First-principles data

| crystal | space group | method | remark | alloy formation enthalpy from the R-3m parent compounds BaSrF₂ and CaSrF₂ [meV atom⁻¹] |
|---|---|---|---|---|
| Sr₃CaBa₂F₆ | No. 12 | optB88-vdW | doubtful: it includes the strain energy of another functional's geometry | 3.079 |